{"compound": "LaBiIn2O6", "space_group": "Pmn21", "method": "HSE06+BSE", "BSE refractive index at 589 nm": 2.447}
{"compound": "LaH3", "space_group": "No. 194", "method": "HSE06+BSE", "BSE refractive index at 589 nm": 2.950}
{"compound": "tetragonal HfO2", "system": "uniaxially strained by +1.6% along [110], zero transverse strain", "method": "HSE06+BSE", "BSE refractive index at 589 nm": 2.299, "experiment": "unstrained HfO2 (phase not stated): refractive index 1.95 (infrared)"}
{"compound": "pyrochlore La2Sn2O7", "system": "uniaxial strain ε = +3% along [110]", "method": "G0W0+BSE", "BSE refractive index at 589 nm": 2.077}
{"compound": "AlB4N5", "space_group": "I-4", "system": "-1.5% uniaxial strain along [001]", "method": "HSE06+BSE", "BSE refractive index at 589 nm": 2.169}
{"compound": "ordered CaCd0.5Zn0.5OS", "space_group": "No. 156", "method": "HSE06+BSE", "BSE refractive index at 589 nm": 2.420}
{"compound": "MgLa2SiO6", "space_group": "No. 148", "system": "ε_biax = -2.4% in the (0001) plane", "method": "HSE06+BSE", "BSE refractive index at 589 nm": 2.148}
{"compound": "Ca2SnO4", "space_group": "No. 55", "method": "HSE06+BSE", "BSE refractive index at 589 nm": 1.975}
{"compound": "theta-Al2O3", "system": "under +3.38% shear between [100] and [010]", "method": "HSE06+BSE", "BSE refractive index at 589 nm": 1.803, "experiment": "unstrained Al2O3 (phase not stated): refractive index 1.7 (mean value over 0.22-4.5 um)"}
{"compound": "PbH3Cl", "space_group": "No. 36", "system": "at 1 gigapascals", "method": "HSE06+BSE", "BSE refractive index at 589 nm": 2.179}
{"compound": "MgGa2HfO6", "space_group": "No. 146", "system": "uniaxial strain ε = -1.5% along [0001]", "method": "HSE06+BSE", "BSE refractive index at 589 nm": 2.062}
{"compound": "9R perovskite BaSiO3", "system": "ε_biax = -1.5% in the (0001) plane", "method": "HSE06+BSE", "BSE refractive index at 589 nm": 1.974, "experiment": "unstrained BaSiO3 (P212121): refractive index 1.67"}
{"compound": "CaAt2", "space_group": "No. 164", "system": "ε_biax = +2% in the (0001) plane", "method": "HSE06+BSE", "BSE refractive index at 589 nm": 2.351}
{"compound": "Al2Ge2O7", "space_group": "No. 15", "method": "HSE06+BSE", "BSE refractive index at 589 nm": 1.759}
{"compound": "Ba2LuO3F", "space_group": "No. 129", "method": "HSE06+BSE", "BSE refractive index at 589 nm": 1.891}
{"compound": "ZrO2", "space_group": "No. 137", "system": "under +0.75% shear between [001] and [110]", "method": "HSE06+BSE", "BSE refractive index at 589 nm": 2.352, "experiment": "ZrO2 (tetragonal, P42/nmc): refractive index 2.05 (film, visible region, approximate)"}
{"compound": "LiBaCa3B3N6", "space_group": "No. 166", "method": "HSE06+BSE", "BSE refractive index at 589 nm": 2.186}
{"compound": "NaCaPbNbO6", "space_group": "F-43m", "method": "HSE06+BSE", "BSE refractive index at 589 nm": 2.226}
{"compound": "LuBiH2O2S2", "space_group": "Pm", "system": "on the lattice of YLuH2O2S2", "method": "HSE06+BSE", "BSE refractive index at 589 nm": 3.024}
{"compound": "P", "space_group": "No. 166", "system": "at 2 gigapascals", "method": "HSE06+BSE", "BSE refractive index at 589 nm": 2.923, "experiment": "P (white, I-43m) at ambient pressure: refractive index 2.093 (at 657 nm)"}
{"compound": "CaSnO3", "space_group": "R-3", "method": "HSE06+BSE", "BSE refractive index at 589 nm": 2.011}